DFT results

At the GGA-PBEsol level, Ca2IrRhZn4 (#38) (remark: doubtful: the cell and its end members may not have kept one structure) shows a mixing energy relative to CaRhZn2 and CaIrZn2 in the Cmcm structure of -0.876 meV per atom.